DFT results

At the r2SCAN level, the (001) surface of Pt2CuIn in P4/mmm (ending in CuIn over 2 Pt) shows a vacuum work function of 4.2 eV.
At the r2SCAN with HSE06 band edges level, a vacancy on the zinc sublattice in ZnMgS₂ in P4̄m2, tetragonal (remark: further charges may be stable) shows a trap level E_t − E_v (2+/0) of 0.83 eV, a trap depth E_c − E_t (2+/0) of 2.98 eV, a trap level E_t − E_v (1-/2-) of 1.95 eV and a trap depth E_c − E_t (1-/2-) of 1.86 eV.